Crystal	Case	Method	Remark	Result
cubic zinc-blende GaN with 12.5% of the cations substituted by Ca and 12.5% by Sn	fully relaxed, single Ga₃₆Ca₆Sn₆N₄₈ SQS	r²SCAN+rVV10	-	effective coordination number of gallium 3.9; average bond length lav of Ga 1.959 Å; effective coordination number of tin 4.0; average bond length lav of Sn 2.060 Å; effective coordination number of calcium 4.0; average bond length lav of Ca 2.257 Å
cubic zinc-blende GaN with 4.17% of the cations substituted by Zn and 4.17% by Ge	fully relaxed, single Ga₄₄Zn₂Ge₂N₄₈ SQS	r²SCAN+rVV10	-	effective coordination number of gallium 4.0; average bond length lav of Ga 1.943 Å; effective coordination number of germanium 4.0; average bond length lav of Ge 1.877 Å; effective coordination number of zinc 4.0; average bond length lav of Zn 2.010 Å
P42/nmc tetragonal Hf₀.₅Zr₀.₅O₂ containing 9.38% gallium and 9.38% phosphorus on the metal sites	fully relaxed, single Hf₁₃Zr₁₃Ga₃P₃O₆₄ SQS	r²SCAN+rVV10	the tetragonal cell is distorted, and is tetragonal only on average	effective coordination number of gallium 4.9; average bond length lav of Ga 1.938 Å; effective coordination number of hafnium 6.5; average bond length lav of Hf 2.129 Å; effective coordination number of zirconium 6.3; average bond length lav of Zr 2.131 Å
GaN with dual cation substitution by Ca (8.33%) and Ti (8.33%) in the layered-hexagonal (h-BN-type) phase, layers held planar	in-plane cell vectors of the wurtzite phase's (0001) plane scaled by -2% biaxial strain, one special quasi-random Ga₄₀Ca₄Ti₄N₄₈ cell	r²SCAN+rVV10	-	effective coordination number of gallium 3.1; average bond length lav of Ga 1.836 Å; effective coordination number of calcium 3.9; average bond length lav of Ca 2.174 Å; effective coordination number of titanium 3.7; average bond length lav of Ti 1.896 Å
GaN with dual cation substitution by Mg (16.7%) and Zr (16.7%) in the layered-hexagonal (h-BN-type) phase, layers held planar	in-plane cell vectors of the wurtzite phase's (0001) plane scaled by 0% biaxial strain, one special quasi-random Ga₃₂Mg₈Zr₈N₄₈ cell	r²SCAN+rVV10	-	effective coordination number of gallium 3.2; average bond length lav of Ga 1.873 Å; effective coordination number of magnesium 3.5; average bond length lav of Mg 1.996 Å; effective coordination number of zirconium 4.0; average bond length lav of Zr 2.047 Å
polar orthorhombic (Pca21) ZrO2 with Ga on 6.25% of the cation sites and compensating vacancies on 1.56% of the O sites	clamped to the polar phase's (111) plane at +1% biaxial strain, in its own lowest orientation, one quasi-random Zr30Ga2O63 cell	r²SCAN+rVV10	-	effective coordination number of gallium 4.9; average bond length lav of Ga 1.965 Å; effective coordination number of zirconium 6.5; average bond length lav of Zr 2.142 Å; effective coordination number of oxygen 3.3; average bond length lav of O 2.131 Å
Hf₀.₅Zr₀.₅O₂ (polar orthorhombic Pca2₁) doped with Ga on 12.5% of the cation sublattice and charge-balanced by vacancies on 3.12% of O sites	Hf₁₄Zr₁₄Ga₄O₆₂ SQS supercell, one configuration, matched to the polar phase's (111) plane at +2% biaxial strain, own lowest-energy orientation	r²SCAN+rVV10	the best-oriented polar phase is strongly distorted	effective coordination number of gallium 5.0; average bond length lav of Ga 1.957 Å; effective coordination number of hafnium 6.2; average bond length lav of Hf 2.118 Å; effective coordination number of zirconium 6.3; average bond length lav of Zr 2.135 Å
wurtzite-phase GaN in which arsenic occupies 4.17% of the anion positions	relaxed lattice, Ga₄₈N₄₆As₂ simulation cell	r²SCAN+rVV10	-	effective coordination number of gallium 3.9; average bond length lav of Ga 1.956 Å; effective coordination number of nitrogen 4.0; average bond length lav of N 1.952 Å; effective coordination number of arsenic 4.1; average bond length lav of As 2.298 Å
wurtzite GaN with Zn on 12.5% of the cation sites and Ge on 12.5% of the cation sites	stress-free, one quasi-random Ga36Zn6Ge6N48 cell	r²SCAN+rVV10	-	effective coordination number of gallium 3.9; average bond length lav of Ga 1.940 Å; effective coordination number of germanium 3.9; average bond length lav of Ge 1.879 Å; effective coordination number of zinc 4.0; average bond length lav of Zn 2.011 Å
GaN with dual cation substitution by Mg (8.33%) and Ti (8.33%) in the layered-hexagonal (h-BN-type) phase, layers held planar	in-plane cell vectors of the wurtzite phase's (0001) plane scaled by +2% biaxial strain, one special quasi-random Ga₄₀Mg₄Ti₄N₄₈ cell	r²SCAN+rVV10	-	effective coordination number of gallium 3.3; average bond length lav of Ga 1.901 Å; effective coordination number of magnesium 3.7; average bond length lav of Mg 2.015 Å; effective coordination number of titanium 3.9; average bond length lav of Ti 1.932 Å